Simulation summary

Calculations on cubic Cl₁₂Cs₇Np₃O₆ [I4̄3d, cubic] with r2SCAN+rVV10 yield a calculated Eg (insulating spin channel) of 2.18 eV.
With r2SCAN+rVV10, we obtain for rhombohedral Ce₃Cs₃MnS₈ [R3̄m, rhombohedral] a dNN(Mn–S) of 2.69 Å, a dNN(Ce–S) of 2.76 Å and a dNN(Cs–S) of 3.45 Å.
Calculations on orthorhombic ordered Ba₀.₅Ca₀.₅O [Pnma, orthorhombic] with r2SCAN shifted to the HSE06 gap yield a direct absorption edge (α = 1 μm⁻¹) of 4.96 eV, a calculated optical absorption onset relative to Eg of 0.69 eV, a direct absorption edge (α = 10 μm⁻¹) of 5.30 eV, a direct absorption coefficient at 589 nm of 0.00 per μm and a theoretical maximum power conversion efficiency of a 0.5 μm thick solar cell from direct absorption of 0.0 %.
With r2SCAN, we obtain for tetragonal AgGaMg₂S₄ [I4̄2m, tetragonal] a splitting of the top two valence bands of 0.25 eV.
Calculations on tetragonal Bi₃NbO₉Ti [I4mm, tetragonal] with r2SCAN yield a ΔEf of -2.13 eV per atom.
With r2SCAN, we obtain for rhombohedral CdF₆Te [R3̄, rhombohedral] an effective mass of electrons in the (001) plane of 1.0 mₑ and an effective mass of electrons along the crystallographic c axis of 0.71 mₑ.
With r2SCAN+rVV10, we obtain for Rb3SiTe3 [C2/m] a ΔEf of -0.98 eV per atom.
With r2SCAN+rVV10, we obtain for triclinic C₁₈H₁₀Cl₂O₂S₂ [P1̄, triclinic] a DOS effective mass md* of the conduction band of 7.2 mₑ, an effective DOS Nc (T = 300 K) of 4.8e+20 per cm³, a spacing of the two lowest CBs of 1.34 eV, an effective mass of a hole (m*h) of 13 mₑ, a hole DOS effective mass of 12 mₑ and a NV (300 K) of 1e+21 per cm³.